Simulation summary

We ran r²SCAN on Ir$_6$TaZr (P4/mmm) and found that its imaginary part of the dielectric constant due to interband transitions at 0.5 eV is 34, its imaginary part of the dielectric constant due to interband transitions at 0.75 eV is 26, its imaginary part of the dielectric constant due to interband transitions at 1 eV is 30, its imaginary part of the dielectric constant due to interband transitions at 1.25 eV is 37, its imaginary part of the dielectric constant due to interband transitions at 1.5 eV is 24 and its imaginary part of the dielectric constant due to interband transitions at 2 eV is 19.